| formula | case | functional | remark | result |
|---|---|---|---|---|
| ferroelectric orthorhombic hafnium oxide | H$_{\mathrm{i}}$-Y$_{\mathrm{Hf}}$ pair, charge +1, spin 1/2, about C1 symmetry, nucleus: O with 2 Hf at 2.10 to 2.15 Å, 1 O at 2.36 Å and 1 Y at 2.39 Å, with the most spin | DD-PBE0 on HSE06 geometries | the electron may be partly the host's own | ¹⁷O hyperfine coupling (A$_{xx}$ + A$_{yy}$ + A$_{zz}$)/3 -45.9 MHz; anisotropic part b of the ¹⁷O hyperfine interaction (A∥ = a$_{iso}$ + 2b) -96.3 MHz; eQV_zz/h at the ¹⁷O nucleus -10.5 MHz; atomic spin population (Voronoi partitioning) 0.619 electrons |
| α-cristobalite SiO2(101) with 4.9 single silanols per nm² | band of the rock of NH2 bonded to N and Ru (mixed with the twist of NH2 bonded to N and Ru; one mode per cell) at the reacting site after the step O-Ru(EtCp)* + N2H4 → O-Ru(NHNH2)* + EtCpH (earlier: Ru(EtCp)(dmpd) binds at O-H and loses dmpd as Hdmpd; dmpd = 2,4-dimethylpentadienyl), 1.6 nm² cell | rev-vdW-DF2 | not checked against measurements; the product may have lower forms; less sure, as it couples to atoms that were held | I$_{IR}$ per cell (E ⊥ surface) 4.1 km/mol |